First-principles data

[r2SCAN+D3(BJ)] tetragonal FeS (space group P4/nmm), -1% uniaxial strain along [100] (remark: without LO-TO splitting): top optical phonon = 429 cm⁻¹
[PBEsol] orthorhombic TaMoCo2 (space group Pmmm) (remark: without LO-TO splitting): top optical phonon = 256 cm⁻¹
[PBEsol] monoclinic Ca2LaTaO6 (space group P2_1/c) (remark: without LO-TO splitting): top optical phonon = 752 cm⁻¹
[EAM (force field)] tetragonal Ti3Mo2Pt (space group P4/mmm), at 4 GPa (remark: without LO-TO splitting): top optical phonon = 258 cm⁻¹
[PBEsol] trigonal LiRuF6 (space group P312), +2% biaxial strain in the (11-20) plane (remark: without LO-TO splitting): top optical phonon = 637 cm⁻¹
[r2SCAN] orthorhombic ordered WSi0.75Ge1.25 (space group Imm2), at 15 GPa (remark: without LO-TO splitting): top optical phonon = 403 cm⁻¹
[MACE-MPA-0 (machine-learned potential)] orthorhombic Hf2Nb2CN3 (space group Cmmm) (remark: without LO-TO splitting): top optical phonon = 564 cm⁻¹
[PBEsol] monoclinic CoAs2, +0.5% uniaxial strain along [010] (remark: without LO-TO splitting): top optical phonon = 329 cm⁻¹
[Stillinger-Weber (force field)] trigonal ordered Cd0.5Zn0.5Se0.5Te0.5 (space group P3m1) (remark: without LO-TO splitting): top optical phonon = 305 cm⁻¹
[PBEsol] Cu3Au-type MnPt3, +2% biaxial strain in the (111) plane (remark: without LO-TO splitting): top optical phonon = 209 cm⁻¹
[PBEsol] trigonal RbAgTiF6 (space group P312) (remark: without LO-TO splitting): top optical phonon = 575 cm⁻¹
[PBEsol] BaAuSn (space group P63/mmc), +1.5% biaxial strain in the (11-20) plane, other dimensions held (remark: without LO-TO splitting): top optical phonon = 147 cm⁻¹
[PET-OMat-S (machine-learned potential)] rhombohedral ordered AlP0.6Sb0.4 (space group R3m) (remark: without LO-TO splitting): top optical phonon = 428 cm⁻¹
[SevenNet-l3i5+D3(BJ) (machine-learned potential)] ZnHgSi2O6 (space group R3) (remark: without LO-TO splitting): top optical phonon = 759 cm⁻¹
[HSE06] trigonal Mn2RuC6N6 (space group P-31m) (remark: not the ground state; without LO-TO splitting): top optical phonon = 2206 cm⁻¹
[LDA] trigonal SrPtWO6 (space group P312) (remark: without LO-TO splitting): top optical phonon = 760 cm⁻¹
[PBEsol] MgZrRu4 (space group F-43m), +1% biaxial strain in the (001) plane (remark: without LO-TO splitting): top optical phonon = 319 cm⁻¹
[r2SCAN] AgPN2 (space group I-42d), at 8 GPa (remark: without LO-TO splitting): top optical phonon = 1138 cm⁻¹
[PBEsol] trigonal ZrHfNbN3 (space group P3m1), -2.25% biaxial strain in the (0001) plane, other dimensions held (remark: without LO-TO splitting): top optical phonon = 586 cm⁻¹
[r2SCAN] tetragonal Ru2Al3 (space group I4/mmm), +1.12% shear strain between [100] and [001] (remark: without LO-TO splitting): top optical phonon = 417 cm⁻¹
[rVV10] monoclinic ZrTaS4 (space group Cm) (remark: without LO-TO splitting): top optical phonon = 370 cm⁻¹
[PET-MAD-S 1.6 (machine-learned potential)] Cd5SSe3Te (space group R3m), +2.4% uniaxial strain along [11-20], other dimensions held (remark: without LO-TO splitting): top optical phonon = 264 cm⁻¹
[PET-OMat-S (machine-learned potential)] tetragonal BeCdGe2As4 (space group I-4), +2% uniaxial strain along [001] (remark: without LO-TO splitting): top optical phonon = 461 cm⁻¹
[rigid-ion Morse (force field)] MgAl2TiO6 (space group R3), -3.6% uniaxial strain along [0001] (remark: without LO-TO splitting): top optical phonon = 882 cm⁻¹